Simulation summary

[the study of a defect (r2SCAN, against HSE06's band edges)] ZnAlPS [#29], Be on the Al site (Be_Al): impurity formation energy for a Fermi level at the center of the band gap = 0.45 eV